First-principles data

GeNb2O6 (space group R3) by r²SCAN shifted to the HSE06 gap => no(589 nm) 2.31, n (E ∥ c, λ = 589 nm) 2.38
Y2Ni3ZnSi4 (space group P-4m2) by DFT-r2SCAN => mean net atomic charge of Y from Bader analysis 1.72 e, mean net atomic charge of Ni from Bader analysis -0.88 e, mean net atomic charge of Zn from Bader analysis -0.04 e, mean net atomic charge of Si from Bader analysis -0.19 e
Cl5In2LiV (space group Cmc21) by r²SCAN+U+rVV10 => NN Li–Cl separation 2.29 angstrom, NN V–Cl separation 2.50 angstrom, NN In–Cl separation 2.96 angstrom
C2H6ONCl (space group P21/m) by r²SCAN+rVV10 => shear modulus of elasticity 6.5 GPa, elastic modulus (E) 17.3 GPa, Poisson ratio 0.34, calculated density 1.49 g cm⁻³, bulk modulus 14.1 GPa, universal elastic anisotropy (AU) 4.7
Gd10C4Cl17 (space group P-1) by r²SCAN+rVV10 => separation of the two highest valence bands in the VBM spin channel 0.26 eV
AgPH2S4 (space group P1) by DFT-r2SCAN => CBM effective mass 1.80 m_0
Se3Te4Y8Zn (space group R-3m) by r²SCAN+rVV10 => shear modulus of elasticity 38.8 GPa, elastic modulus (E) 98.0 GPa, Poisson ratio 0.26, calculated density 5.95 g cm⁻³, bulk modulus 68.6 GPa, universal elastic anisotropy (AU) 1.4
Ge4Nb3Y2 (space group Pnma) by DFT-r2SCAN => EFG Vzz (Y) -2.21 ×10²¹ V/m², Y quadrupolar asymmetry parameter ηQ 0.49
Rb3Ce2MgSe6 (space group C2/m) by r²SCAN+rVV10 => NN Mg–Se separation 2.85 angstrom, NN Ce–Se separation 2.91 angstrom, NN Rb–Se separation 3.40 angstrom
AgZn (space group I41/amd) by DFT-r2SCAN => bulk modulus B0 105 GPa
S3Zr2 (space group C2/m) by DFT-r2SCAN => density of electronic states at εF 0.47 per eV per atom
FeHfTi (space group Imma) by DFT-r2SCAN => mean atomic volume 16.4 Å^3/atom
BaCrO8P2 (space group C2/m) by r²SCAN+U => bulk modulus B0 74 GPa
Nb2SnTa (space group P42/mmc) by DFT-r2SCAN => density of electronic states at εF 1.07 per eV per atom
K2O22U7 (space group Pbam) by DFT-r2SCAN => theoretical minimum direct band gap with spin-orbit coupling 1.37 eV
Au10Cu2Sr (space group Fmmm) by DFT-r2SCAN => imaginary dielectric function ε2 (interband only) at 0.5 eV 108, imaginary dielectric function ε2 (interband only) at 0.75 eV 59, imaginary dielectric function ε2 (interband only) at 1 eV 46, imaginary dielectric function ε2 (interband only) at 1.25 eV 29, imaginary dielectric function ε2 (interband only) at 1.5 eV 18, imaginary dielectric function ε2 (interband only) at 2 eV 9.5
MgNi4Sn5 (space group C2/m), 119Sn Mössbauer spectrum by DFT-r2SCAN => average isomer shift relative to CaSnO3 or SnO2 1.82 mm/s
In9Sn2Bi (space group P4/mmm) by DFT-r2SCAN => reflectivity (450 nm) 84 %, reflectivity (550 nm) 85 %, reflectivity (633 nm) 83 %, reflectivity (650 nm) 83 %
Ge3O8Zn2 (space group C2/m) by r²SCAN shifted to the HSE06 gap => index of refraction at 589 nm approximately perpendicular to the bc-plane 1.86, index of refraction at 589 nm for light polarized 8° from the c-axis 1.90, refractive index along the b axis at 589 nm 1.91
C22H12S2 (space group P1) by r²SCAN+rVV10 => CBM effective mass 4.90 m_0
Hf2ZrRh (space group P4/mmm) by DFT-r2SCAN => Fermi-level DOS including spin-orbit effects 0.86 per eV per atom, cohesive energy per atom with spin-orbit coupling (SOC) 6.18 eV/atom
Pt5GaBi (space group P4/mmm) by DFT-r2SCAN => NN Pt–Ga separation 2.74 angstrom, NN Pt–Pt separation 2.74 angstrom, NN Pt–Bi separation 2.81 angstrom
BaLaSn (space group I4/mmm) by DFT-r2SCAN => mean atomic volume 40.4 Å^3/atom
Cu2Ga5Sr (space group Immm) by DFT-r2SCAN => mean net atomic charge of Sr from Bader analysis 1.37 e, mean net atomic charge of Cu from Bader analysis -0.49 e, mean net atomic charge of Ga from Bader analysis -0.08 e